Calculated properties

cubic CaF2, Ca-site Ru by DD-RSH-CAM (remark: this charge state isn't settled) => nearest-neighbour distance dNN of Ru (neighbour: F), charge +1 2.02 Å, off-center distance of the Ru dopant, charge state +1 0.00 Å, nearest-neighbour distance dNN of Ru (neighbour: F), charge 0 2.35 Å, off-center distance of the Ru dopant, charge state 0 0.00 Å, nearest-neighbour distance dNN of Ru (neighbour: F), charge -1 2.09 Å, off-center distance of the Ru dopant, charge state -1 1.33 Å